InAl2PAs2 [I-4m2] | DFT-LDA | enthalpy of formation -0.4 eV per atom